TiNi4Si5 [P4/mmm] by PET-OMat-S (machine-learned potential) (remark: without LO-TO splitting) -> ω_max(Γ) 335 cm⁻¹
Sr2AlNbO6 [P4/mmm], P4/mmm order with 67% unlike pairs by MACE-MPA-0 (machine-learned potential) -> relative energy E_rel (reference: Fm-3m ordering) 47.99 meV atom⁻¹